DFT results

rhombohedral TlC₄N₃ in R3̄c
functional: HSE06
calculated band gap: 3.92 eV

SrZnN in P4/nmm
functional: rev-vdW-DF2
calculated band gap: 0.00 eV

monoclinic Bi₂O₃ in C2/c
functional: r²SCAN+rVV10
calculated band gap: 2.29 eV
experiment: Bi2O3 (α, monoclinic, P21/c): band gap 2.8 eV

trigonal SnCl₃ in P312
functional: HSE06
calculated band gap: 1.91 eV

monoclinic SiB₃N₃H₄ in Cm
functional: HSE06
calculated band gap: 5.87 eV

tetragonal Cs₅Ag₂Cl₄ in P4/mmm
functional: vdW-DF3-opt2
calculated band gap: 0.00 eV

tetragonal V₂Ga₅ in P4/mbm
functional: r²SCAN+rVV10
calculated band gap: 0.00 eV
experiment: band gap 0 eV (Mn2Hg5 type, a metal, no gap)

laurionite-type Ba(OH)I
functional: r²SCAN+rVV10
calculated band gap: 4.71 eV